hydroxylated (-111) surface of monoclinic HfO2 with 2.3 terminal OH/nm² and 2.3 bridging OH/nm², band of the O-H stretch of hydrogen-bonded OH bonded to two Hf (2 modes per cell) at the reacting site before the step O-H* + WF6 → O-WF5* + HF, computational cell 1.3 nm² in area / r2SCAN+rVV10 (remark: such values missed their lab check in r2SCAN+rVV10; rough for a hydrogen-bonded group) / anharmonic wavenumber (Morse estimate): 2811 cm-1